Computed values

| Crystal | Space group | Case | Functional | Remark | Result |
|---|---|---|---|---|---|
| NiZrN2 | R-3m, no. 166 | - | r2SCAN | - | calculated minimum direct band gap 1.77 eV |
| rhombohedral perovskite LaCuO3 (10-14) | - | - | r²SCAN+U | - | ionization potential 6.0 eV |
| actinium sulfide | Pnma, no. 62 | S vacancy | a hydrogen-like model (on r²SCAN's band mass) | a hydrogen-like estimate | HSE06 donor charge transition level below the conduction band minimum 0.02 eV; energy distance from the anion vacancy's deepest charge transition level to the closer band edge with the HSE06 hybrid functional 0.08 eV |
| Ru2TiGe (100) | Fm-3m, no. 225 | - | r2SCAN | - | surface energy σ 2.9 J m-2 |